With DFT (r2SCAN), we obtain for cubic Cu2P [Fm-3m] a calculated bandgap energy of 0.00 eV.